Computed values

Within r2SCAN meta-GGA, Zn replacing Ag (next to 4 Ag and 8 Au) in intermetallic Au2Ag3 [I4/mmm] (substituted fraction x = 1/15) is found to have a substitution energy E_sub of -0.23 eV. Within HSE06 hybrid DFT, a neutral Si vacancy in Ni3ZnSi2 [P6/mmm] (36-atom cell, from the pure elements) (remark: doubtful: it includes the strain energy of another functional's geometry) is found to have a defect formation energy of 3.00 eV. Within HSE12, a sheet of Mg2VI6 [P-31m] (1 layer) is found to have a largest atomic spin magnetic moment of 2.686 μB. W substituting for Ta (site 2 of 4) in Ta7Mo [P2/m] (1 in 28) was studied in r2SCAN meta-GGA, where its substitution energy E_sub equals -0.11 eV. A (100)-oriented film of intermetallic Ru2Co3 (thickness ≈ 11 Å, indexed as {211} in the underlying cubic cell) was studied in HISS (remark: doubtful), where its vacuum work function equals 4.29 eV. A neutral Li-on-Nb antisite in ferroelectric LiNbO3 [R3c] (40-atom cell) was studied in HSE06 hybrid DFT (remark: doubtful), where its computed widest band gap in the vicinity of the Fermi level equals 2.145 eV. Experimentally, undoped LiNbO3 (R3c) has a band gap of 4.0 eV (approximate value). Al1 Mg2 O6 Sb1 [R3] was studied in DFT (PBEsol), where its cell volume per atom equals 10.1 Å³/atom. A neutral vacant P site in Al2 In2 P1 Sb3 [P-4m2] (32-atom supercell, elemental reference states) was studied in HSE06 hybrid DFT (remark: doubtful: it includes the strain energy of another functional's geometry), where its defect formation energy equals 2.73 eV.